| Formula | Space group | Case | Method | Result |
|---|---|---|---|---|
| AuLaS2(001) surface | #51 | 17.3 Å film | DFT-HSE06 | computed VBM–CBM gap 1.2 eV |
| LaSc2Y2 | - | slab cut parallel to the (101) plane, about 12 Å thick (on the ordered crystal's own axes), with Lu for the outermost Sc | DFT-HSE06 | density of states N(E) averaged over approximately EF ± 0.2 eV 0.913 states/eV per atom |